First-principles data

KCrSeTe [R3m], (11-20) surface, 3.9 Å film by r²SCAN+rVV10 (remark: doubtful: it includes the strain energy of another functional's geometry) -> γ_surf 0.45 J/m2
AlAg₂ [Cm], neutral Al-on-Ag antisite defect (site 4 of 4), 36 atoms/cell by OFR2 -> N(E) within ~0.4 eV of EF 0.275 states/eV per atom